Computed values

Calculations on a surface Ir atom (bonded to H and 9 Ir; level with the adsorbate-free surface's top heavy atom; one of 2 alike) beside reacted SiH2(NEt2)2 (split into C8H20N2Si (on Ir) and 2 × H (on Ir)) on bare Ir(111) (coverage 0.63 per nm²) with r2SCAN ΔSCF on r2SCAN+rVV10 geometries (remark: its lab check passed, but had no case like this; other products may be lower) yield a binding energy of the Ir 4f7/2 photoemission line (zero at the Fermi level, calibrated using one measured line) of 60.32 eV, an Ir 4f7/2 core-level shift with respect to the substrate line of -0.49 eV, an Ir 4f7/2 initial-state shift vs. the substrate line of -0.50 eV and a final-state component of the Ir 4f7/2 CLS (referenced to the substrate line) of 0.01 eV.